{"formula": "clean Ru(0001) surface", "case": "full inhibitor layer of pivalic acid (bound by tBuCOOH → C5H9O2* + ½ H2), 1.57 nm² cell, 3.8 molecules per nm²", "xc": "r2SCAN+rVV10", "widest opening diameter with the most weakly bound molecule removed [Å]": 3.4, "vdW surface coverage fraction": 0.93, "largest opening diameter [Å]": 3.1, "⟨z_top⟩ of the adsorbed molecules relative to the surface [Å]": 5.9}
{"formula": "bare W(110)", "case": "full inhibitor layer of butanal (bound by butanal → C4H7O* + ½ H2), 1.48 nm² cell, 4.0 molecules per nm²", "xc": "r2SCAN+rVV10", "widest opening diameter with the most weakly bound molecule removed [Å]": 2.7, "vdW surface coverage fraction": 0.92, "largest opening diameter [Å]": 1.2, "⟨z_top⟩ of the adsorbed molecules relative to the surface [Å]": 5.2}
{"formula": "amorphous Si3N4 with surface densities of 4.3 NH2 and 4.3 NH per nm²", "case": "full inhibitor layer of butylamine (bound by BuNH2 → C4H11N*), 1.16 nm² cell, 1.7 molecules per nm²", "xc": "r2SCAN+rVV10", "remark": "another form might fill its gaps; one patch of a glass that a learned potential made; sensitive to the site; the slab has a lower form", "widest opening diameter with the most weakly bound molecule removed [Å]": 8.0, "vdW surface coverage fraction": 0.51, "largest opening diameter [Å]": 5.2, "⟨z_top⟩ of the adsorbed molecules relative to the surface [Å]": 4.5}
{"formula": "clean Cu(111) surface", "case": "full inhibitor layer of CF3COOH (bound by CF3COOH → C2O2F3* + ½ H2), 1.48 nm² cell, 6.1 molecules per nm²", "xc": "r2SCAN+rVV10", "widest opening diameter with the most weakly bound molecule removed [Å]": 2.9, "vdW surface coverage fraction": 1, "largest opening diameter [Å]": 0.1, "⟨z_top⟩ of the adsorbed molecules relative to the surface [Å]": 4.6}
{"formula": "TiN(111), with a full layer of O in the places of the next N, and H on one O in three", "case": "full inhibitor layer of bis(dimethylamino)dimethylsilane (bound by SiMe2(NMe2)2 + H* → SiC4H12N* + C2H7N), 1.62 nm² cell, 1.8 molecules per nm²", "xc": "r2SCAN+rVV10", "remark": "sensitive to the site; some protons have moved; this layer may not form", "widest opening diameter with the most weakly bound molecule removed [Å]": 6.5, "vdW surface coverage fraction": 0.78, "largest opening diameter [Å]": 3.2, "⟨z_top⟩ of the adsorbed molecules relative to the surface [Å]": 3.9}
{"formula": "amorphous Al2O3 with 7.2 OH per nm²", "case": "full inhibitor layer of CF3COOH (bound by CF3COOH + OH* → C2O2F3* + H2O), 1.11 nm² cell, 3.6 molecules per nm²", "xc": "r2SCAN+rVV10", "remark": "one patch of a glass that a learned potential made; the slab has a lower form", "widest opening diameter with the most weakly bound molecule removed [Å]": 5.3, "vdW surface coverage fraction": 0.73, "largest opening diameter [Å]": 2.9, "⟨z_top⟩ of the adsorbed molecules relative to the surface [Å]": 2.9}
{"formula": "a-SiO2 (4.1 OH/nm²)", "case": "full inhibitor layer of benzoic acid (bound by PhCOOH + OH* → C7H5O2* + H2O), 1.45 nm² cell, 3.4 molecules per nm²", "xc": "r2SCAN+rVV10", "remark": "one patch of a glass that a learned potential made; the slab has a lower form", "widest opening diameter with the most weakly bound molecule removed [Å]": 3.8, "vdW surface coverage fraction": 0.89, "largest opening diameter [Å]": 1.7, "⟨z_top⟩ of the adsorbed molecules relative to the surface [Å]": 4.6}
{"formula": "bare Mo(110)", "case": "full inhibitor layer of trichloro(propyl)silane (bound by Si(nPr)Cl3 → SiC3H7* + 3 Cl*), 1.54 nm² cell, 2.0 molecules per nm²", "xc": "r2SCAN+rVV10", "remark": "the first product reacted further", "widest opening diameter with the most weakly bound molecule removed [Å]": 4.1, "vdW surface coverage fraction": 0.90, "largest opening diameter [Å]": 1.6, "⟨z_top⟩ of the adsorbed molecules relative to the surface [Å]": 6.2}
{"formula": "clean (001) surface of C54-TiSi2", "case": "full inhibitor layer of trimethoxy(propyl)silane (bound by Si(nPr)(OMe)3 → SiC5H13O2* + CH3O*), 1.57 nm² cell, 1.3 molecules per nm²", "xc": "r2SCAN+rVV10", "remark": "sensitive to the site; the slab has a lower form", "widest opening diameter with the most weakly bound molecule removed [Å]": 8.4, "vdW surface coverage fraction": 0.78, "largest opening diameter [Å]": 1.9, "⟨z_top⟩ of the adsorbed molecules relative to the surface [Å]": 4.7}
{"formula": "OH/H-terminated Si(100)-(2×1) (one of each per dimer, all OH on the same side of the dimer row)", "case": "full inhibitor layer of aniline (bound by aniline → C6H6N* + H*, opening a bond of the surface), 1.18 nm² cell, 2.5 molecules per nm²", "xc": "r2SCAN+rVV10", "remark": "this layer may not form", "widest opening diameter with the most weakly bound molecule removed [Å]": 6.2, "vdW surface coverage fraction": 0.67, "largest opening diameter [Å]": 4.0, "⟨z_top⟩ of the adsorbed molecules relative to the surface [Å]": 4.4}
{"formula": "a-HfO2 (6.7 OH/nm²)", "case": "full inhibitor layer of pyridine (bound by pyridine → pyridine*), 1.19 nm² cell, 1.7 molecules per nm²", "xc": "r2SCAN+rVV10", "remark": "one more molecule would fit; one patch of a glass that a learned potential made; this layer may not form", "widest opening diameter with the most weakly bound molecule removed [Å]": 9.1, "vdW surface coverage fraction": 0.38, "largest opening diameter [Å]": 7.4, "⟨z_top⟩ of the adsorbed molecules relative to the surface [Å]": 3.2}